Computed values

| Compound | Symmetry | System | Theory | Surface energy [J/m2] |
|---|---|---|---|---|
| Sn₄Pd₆Sr | P6̄m2, #187 | (112̄2) face | r²SCAN+rVV10 | 1.22 |
| wurtz-stannite SnCdLi₂S₄ | - | (110) face | r²SCAN+rVV10 | 0.44 |
| V2SiO4 | Fd-3m | (310) surface | r²SCAN+U | 1.99 |
| Ga₇Cu₂Rh | P4/mnc, #128 | (111) face | r²SCAN | 0.87 |
| Ni₅Lu | P6/mmm, #191 | (101̄0) face | r²SCAN | 2.16 |
| Sn₄Pd₂Sr | Cmcm, #63 | (010) face | r²SCAN+rVV10 | 1.06 |
| YBi(PO4)2 | I-4m2 | (310) surface | r²SCAN | 0.76 |
| Rh₃Ni | P6₃/mmc, #194 | (0001) face | r²SCAN | 2.10 |
| defect chalcopyrite Ga₂MnSe₄ | - | (102) face | r²SCAN+rVV10 | 0.67 |
| BeZn₃Se₄ | P4̄3m, #215 | (211) face | r²SCAN | 0.66 |
| Ni₂Co₂MgY | Imm2, #44 | (031) face | r²SCAN | 1.83 |
| K₂DyCO₇P | P2₁/m, #11 | (001) face | r²SCAN | 0.30 |